Calculations on TiNbCN(110) in No. 109 (7.7 Å thick) with BEEF-vdW yield a calculated band gap of 0.00 eV.
With PBEsol, we obtain for Sc3SiSe(100) in No. 11 (14.9 Å thick) a work function of 3.14 eV.
With rev-vdW-DF2, we obtain for Ni_Ag in alpha′-Ag3In in No. 221 (1/24 substitution) (remark: doubtful: it includes the strain energy of another functional's geometry) a substitution energy of 0.32 eV.
Calculations on Sc5Ru4Ga in No. 123 with MACE-MPA-0 (machine-learned potential) yield a volume of 17.1 Å³/atom.
With r²SCAN, we obtain for a sheet of Ge18S18AsSe17 a density of states within about 0.4 eV of the Fermi level of 0.215 states/eV per atom.
With HSE06, we obtain for NbVO5 in No. 11 a lattice constant a of 4.078 Å, a lattice constant b of 3.690 Å, a lattice constant c of 12.20 Å and a β of the conventional cell of 90.54 °.
Calculations on a sheet of WMoS3Se in No. 12 (1 layer thick) with r2SCAN+D3(BJ) yield a mean electron effective mass of 0.40 m_e.
Calculations on Al substituting for Ga (site 1 of 3) in InGa5P6 in Pmm2 (5% Al) with HSE06 yield a lattice constant a of 3.909 Å, a lattice constant b of 11.76 Å, a lattice constant c of 5.537 Å, a mean distance from the doped site to its 4 nearest neighbours of 2.372 Å and a change in volume per atom of 0.005 %.
With PET-OMat-S (machine-learned potential), we obtain for BaPd2Ga(10-10) in No. 194 (7.6 Å thick) a surface energy of 0.92 J/m2.
Calculations on a (11-20) film of LaZrPd2Sb2 (about 9 Å thick (on the ordered crystal's own axes), with Ce for the outermost La) with PBEsol yield a work function of 3.78 eV.
With PBEsol, we obtain for MnVSb2O8(010) in No. 65 (9.8 Å thick) a work function of 5.61 eV.
With r2SCAN+SOC, we obtain for Mg6La2Si3 in No. 157 a density of states within about 0.4 eV of the Fermi level of 0.192 states/eV per atom.